Computed values

At the DFT (LDA) level, polar Pca2₁ ZrO$_2$ with cation-site Sc and anion-site F fractions of 12.5% and 6.25% respectively (fully relaxed, single Zr$_{28}$Sc$_4$O$_{60}$F$_4$ SQS) shows a mean static permittivity (at fixed strain) of 22.9, a static permittivity along the long axis a (at fixed strain) of 20.1, a static permittivity along b (at fixed strain) of 24.1 and a static permittivity along the polar axis c (at fixed strain) of 24.5.
At the DFT-PBEsol level, ZrO$_2$ with the monoclinic P21/c structure and 25% cationic substitution by Sn (fully relaxed, single Zr$_{24}$Sn$_8$O$_{64}$ SQS) shows a mean static permittivity (at fixed strain) of 21.0, a lowest principal static permittivity (at fixed strain) of 16.5, a middle principal static permittivity (at fixed strain) of 20.9 and a highest principal static permittivity (at fixed strain) of 25.6.
At the DFT-r2SCAN level, the P21/c monoclinic phase of ZrO$_2$ with Y dopants at 6.25% of cation sites and charge-neutralizing O vacancies at 1.56% of sites (ε$_{xx}$ = ε$_{yy}$ = +2% referred to the polar phase's (111) plane, this phase's own lowest-energy orientation, one SQS realization, Zr$_{30}$Y$_2$O$_{63}$) (remark: not checked against measurements) shows a mean static permittivity (at fixed strain) of 21.1, a static permittivity normal to the film (at fixed strain, with its long axis at about 55° to the film's normal, its twofold axis at about 55° to the film's normal and the normal within its obtuse angle) of 21.7, a mean optical permittivity of 4.90, a lowest principal static permittivity (at fixed strain) of 18.0, a middle principal static permittivity (at fixed strain) of 22.4 and a highest principal static permittivity (at fixed strain) of 22.9.
According to DFT-HSE06, tetragonal (P42/nmc) Hf0.5Zr0.5O2 with In on 3.12% of the cation sites and Ta on 3.12% of the cation sites (stress-free, one quasi-random Hf15Zr15InTaO64 cell) (remark: the same calculation in r2SCAN+rVV10 missed its lab check; the cell is held, and may deform if free) has a mean static permittivity (at fixed strain) of 74.2, a lowest principal static permittivity (at fixed strain) of 18.0, a middle principal static permittivity (at fixed strain) of 86.4 and a highest principal static permittivity (at fixed strain) of 118.2.